formula; system; functional; closest tin–selenium distance, charge state +1 [Å]; off-centre displacement of the Sn atom at charge +1 [Å]
paraguanajuatite (Bi2Se3); Sn replacing Bi (Sn_Bi); DD-RSH-CAM; 2.68; 0.17